First-principles data

At the r2SCAN+rVV10 level, TaS2/monolayer HfS2 shows a unrelaxed work of separation of 0.254 J/m², a spacing of 3.30 Å, a work function of the contact of 6.14 eV and a change of vacuum level on adding the sheet of -0.0691 eV.